DFT-HSE06 predicts that SnLi2Se3 in Cc, #9 has a calculated band gap E_g of 2.21 eV.
DFT-r2SCAN predicts that the (011) surface of CuIn3 in P21/m has a work function φ of 4.16 eV.